DFT results

## a-InGaZnO₄ at a low density of 4.75 g/cm³, Zn atom (bonded to 4 O; 3.37 Å from the defect) at interstitial H (charge +1; as a hydroxyl; nearest metals In at 2.5 Å, In at 2.6 Å, In at 2.7 Å, Zn at 2.9 Å and Ga at 3.2 Å)
LAK on r2SCAN geometries results
remark: such values missed their lab check; a learned potential made the glass
quadrupole coupling C_Q of ⁶⁷Zn: 27.6 MHz

## the gas-phase dissociative electron attachment e⁻ + MoMeCl4 → MoCl4⁻ + CH3
CCSD(T)//ωB97X-D3(BJ) results
remark: not checked against measurements; some of this molecule's thresholds have a large triples correction
thermochemical threshold energy at 0 K: -1.78 eV

## amorphous oxide with a metal composition of In:Ga:Zn = 1:4:1, O atom (bonded to 3 Ga; 3.14 Å from the defect) at an O vacancy (charge +2; the missing O was bonded to 1 In and 2 Ga; nearest metals Ga at 1.7 Å, Ga at 2.1 Å, In at 2.8 Å, Zn at 3.0 Å and Ga at 3.4 Å)
r²SCAN results
remark: not checked against measurements; a learned potential made the glass; without the cell's charged background, about 0.2 eV higher per unit of positive charge; with the core hole its sign may differ
initial-state O 1s binding-energy shift (relative to its element's mean in the defect-free film): 0.13 eV
initial-state O 1s binding-energy shift (relative to the same atom without the defect): -0.34 eV

## a free-standing (101) film of 6 cation layers cut from rutile (P42/mnm) TiO2, 2×1 cell, with 1 × (O replaced by 2 F) on each face per 50 Å² cell
r2SCAN+rVV10 results
remark: not checked against measurements
surface energy (mean of both faces, relative to the crystal and free HF and H2O at 0 K): 0.76 J/m2
energy change from the bare film (per O replaced by 2 F, taking up HF and giving off H2O, negative if favorable): -2.187 eV
magnitude of the difference between its faces' vacuum levels: 0.01 eV
change in ionisation energy from the bare film (from the bulk band edge, mean of both faces): 0.76 eV

## gas-phase reaction Sn(dmamp)2 + HF → SnF(dmamp) + Hdmamp, dmamp: 1-dimethylamino-2-methyl-2-propoxo
transition-state theory on PBE0-D3(BJ) results
remark: not checked against measurements; the saddle lies below the separated products; the reactants first form a complex; the barrier from the reactants' complex may be much higher
log10 of the rate per molecule in s⁻¹ under 100 Pa of the co-reactant (200 °C): 5.8
log10 of the rate per molecule in s⁻¹ under 100 Pa of the co-reactant (300 °C): 5.1
log10 of the rate per molecule in s⁻¹ under 100 Pa of the co-reactant (400 °C): 4.7

## dissociative attachment process e + MoFCl₄ → Cl⁻ + MoFCl₃ in the gas phase
ωB97M-V//ωB97X-D3(BJ) results
remark: not checked against measurements
thermochemical threshold energy at 0 K: -1.66 eV

## amorphous SiO₂ with 4.1 OH/nm², MoO2Cl2 adsorbed on a full inhibitor layer of pivalic acid (bound by tBuCOOH + OH* → C5H9O2* + H2O; 2.8 per nm²), less one molecule per cell,, 1.45 nm² cell
optB88-vdW//r2SCAN+rVV10 results
remark: not checked against measurements; one patch of a glass that a learned potential made; the slab has a lower form
molecular adsorption energy (negative if bound): -0.74 eV

## an isolated pair of neutral C and Mo atoms, lowest electronic state found, head-on collision, by centre-of-mass energy
scalar-relativistic PBE0 results
remark: not checked against measurements
distance of closest approach (at 1 eV): 1.287 Å
distance of closest approach (at 3 eV): 1.246 Å
distance of closest approach (at 10 eV): 1.148 Å
distance of closest approach (at 30 eV): 1.004 Å
distance of closest approach (at 100 eV): 0.807 Å
distance of closest approach (at 300 eV): 0.605 Å